Computed values

cubic MgO (space group #225), Os dopant on a Mg site, charge -1, spin 1/2, about D4h symmetry, nucleus: Os with 6 O at 2.19 to 2.43 Å, part of the defect and with the most spin by PBEsol on HSE06 geometries (remark: transition-metal guests' couplings missed their lab check; much of the isotropic part may be the PAW potential's error; the PAW potential made test molecules' isotropic parts too large; the orbital term is left out, and may be large; the isotropic part lacks core polarization) → isotropic ¹⁸⁹Os hyperfine coupling a 1167 MHz
rutile TiO2 (space group P42/mnm), Os on Ti's site, charge +2, spin 1, about C2h symmetry, nucleus: Os with 6 O at 1.87 to 1.95 Å, part of the defect and with the most spin by hybrid DFT (HSE06) (remark: transition-metal guests' couplings missed their lab check; much of the isotropic part may be the PAW potential's error; the PAW potential made test molecules' isotropic parts too large; the orbital term is left out, and may be large; the isotropic part lacks core polarization; in a test radical the isotropic part was over 25% off the all-electron value) → isotropic ¹⁸⁹Os hyperfine coupling a -320 MHz
antiferrodistortive TiSrO3, Os dopant on a Ti site, charge 0, spin 1, about C1 symmetry, nucleus: Os with 6 O at 1.93 to 2.00 Å, part of the defect and with the most spin by hybrid DFT (HSE06) (remark: transition-metal guests' couplings missed their lab check; much of the isotropic part may be the PAW potential's error; the PAW potential made test molecules' isotropic parts too large; some of the distortion may be the host's own; the orbital term is left out, and may be large; the isotropic part lacks core polarization; in a test radical the isotropic part was over 25% off the all-electron value) → isotropic ¹⁸⁹Os hyperfine coupling a -332 MHz